Simulation summary

Within PBEsol+D3, an ultrathin sheet of GaAuTe2 (Ibam) (1 layer) is found to have an E_vac − E_CBM of 3.94 eV.
Within r2SCAN, the ordered Mg0.5Zn0.5S(11-20) surface (P3m1) (3.9 Å film) is found to have an E_vac − E_CBM of 2.85 eV.
An ultrathin sheet of arsenic dioxide (Pnma) (2 layers) was studied in PBEsol+D3(BJ), where its E_vac − E_CBM equals 5.08 eV.
The (110) surface of ScNbO4 (C2/m) (11.1 Å film) was studied in r²SCAN+D3(BJ), where its E_vac − E_CBM equals 3.38 eV.
the BiSr4Br5(010) surface (C2/m) (9.2 Å film) was studied in r2SCAN, where its E_vac − E_CBM equals 2.56 eV.
Within PBEsol, the GeSiN2O(010) surface (Cc) (11.3 Å film) is found to have an E_vac − E_CBM of 4.29 eV.
An ultrathin sheet of ditin trioxide was studied in HSE06, where its E_vac − E_CBM equals 3.02 eV.
An ultrathin sheet of magnesium telluride (R-3m) (3 layers) was studied in LDA, where its E_vac − E_CBM equals 3.54 eV.
the SnBa2Te3(11-20) surface (P-3m1) (7.1 Å film) was studied in LDA, where its E_vac − E_CBM equals 3.01 eV.
Within r2SCAN, an ultrathin sheet of rhenium ditelluride is found to have an E_vac − E_CBM of 3.73 eV.
Within HSE06, the ordered PbS0.2Se0.4Te0.4(010) surface (Immm) (9.3 Å film) is found to have an E_vac − E_CBM of 3.65 eV.
Within r2SCAN, the TiLiSi2O6 pyroxene(001) surface (9.9 Å film) is found to have an E_vac − E_CBM of 4.81 eV.